Computed values

ZrTiSbP (P-3m1, No. 164); r²SCAN; real part of the relative permittivity at 633 nm 5.3; imaginary part of the dielectric constant at a wavelength of 633 nm 17
Mg2ZnInGa (P21/m); r²SCAN; real part of the relative permittivity at 633 nm -21; imaginary part of the dielectric constant at a wavelength of 633 nm 31
Fe3Ir (P2/m, No. 10); r²SCAN; real part of the relative permittivity at 633 nm -6.1; imaginary part of the dielectric constant at a wavelength of 633 nm 22
Hf2ZrZnN (Cmcm, No. 63); r²SCAN; real part of the relative permittivity at 633 nm 3.6; imaginary part of the dielectric constant at a wavelength of 633 nm 20
BaPd2GeSe4 (I-42m, No. 121); r2SCAN+rVV10; real part of the relative permittivity at 633 nm 1.2; imaginary part of the dielectric constant at a wavelength of 633 nm 7.9
Cu6AlSn (Pmm2, No. 25); r²SCAN; real part of the relative permittivity at 633 nm -6.7; imaginary part of the dielectric constant at a wavelength of 633 nm 4.0
Ni2IrZn4 (I4/mmm, No. 139); r²SCAN; real part of the relative permittivity at 633 nm -3.4; imaginary part of the dielectric constant at a wavelength of 633 nm 21
Nb14RhZn (Cmmm); r²SCAN; real part of the relative permittivity at 633 nm -10; imaginary part of the dielectric constant at a wavelength of 633 nm 26